Computed values

Within HSEsol, Nb2W3Si3C8 in P3m1 is found to have a density of states within about 0.4 eV of the Fermi level of 0.316 states/eV per atom, a shear modulus (Hill average) of 69.72 GPa, a Young's modulus (Hill average) of 190.4 GPa, an elastic constant C11 of 363.0 GPa, an elastic constant C12 of 126.4 GPa and an elastic constant C13 of 180.9 GPa.
Within optPBE-vdW, ordered Sr0.5Ca0.5Mg2Pt in #6 is found to have a density of states within about 0.4 eV of the Fermi level of 0.524 states/eV per atom.
Within r²SCAN+SOC, a neutral Cu vacancy in BaCuAs in P63/mmc (24-atom cell) is found to have a density of states within about 0.4 eV of the Fermi level of 0.209 states/eV per atom.
A Mn-for-vanadium substitution in A15 CoV3 (on 1 of 24 sublattice sites) was studied in r²SCAN+rVV10 (remark: doubtful), where its density of states within about 0.4 eV of the Fermi level equals 0.905 states/eV per atom, its spin polarisation near the Fermi level equals 4.16 %, its net spin moment of the cell equals 2.443 μB and its largest spin moment on one atom equals 2.417 μB.
A Fe-for-Cr substitution in Cr2EuAs2 in #71 (on 1 of 16 sublattice sites) was studied in r²SCAN, where its density of states within about 0.4 eV of the Fermi level equals 1.126 states/eV per atom, its net spin moment of the cell equals 0.006 μB and its largest spin moment on one atom equals 6.869 μB.
A neutral Na interstitial in O3-TiNaS2 (calculated in a cell of 28 atoms) was studied in r²SCAN, where its density of states within about 0.4 eV of the Fermi level equals 0.549 states/eV per atom.
Al5Cu2Ru2Ni in #8 was studied in GGA-PBEsol, where its density of states within about 0.4 eV of the Fermi level equals 0.483 states/eV per atom.
Within HISS, a neutral Pt interstitial in Au2Pt in #139 (calculated in a cell of 27 atoms) (remark: doubtful) is found to have a density of states within about 0.4 eV of the Fermi level of 0.357 states/eV per atom.
Within HSE, a Zn-for-Al substitution (5-fold site) in Al6CoLa in #123 (on 1 of 24 sublattice sites) is found to have a density of states within about 0.4 eV of the Fermi level of 0.293 states/eV per atom.
Within rev-vdW-DF2, an Al-for-Sn substitution in Cu3Au-type SnPt3 (on 1 of 8 sublattice sites) is found to have a density of states within about 0.4 eV of the Fermi level of 0.394 states/eV per atom.
A Pb-for-Al substitution (site 1 of 6) in Al6Cu3Ru in #156 (on 1 of 18 sublattice sites) was studied in rSCAN, where its density of states within about 0.4 eV of the Fermi level equals 0.208 states/eV per atom.
Within AM05, a neutral Rh vacancy in Co4RhTi in #216 (calculated in a cell of 24 atoms) (remark: doubtful) is found to have a density of states within about 0.4 eV of the Fermi level of 1.297 states/eV per atom, a spin polarisation near the Fermi level of -52.36 %, a net spin moment of the cell of 23.11 μB and a largest spin moment on one atom of 1.486 μB.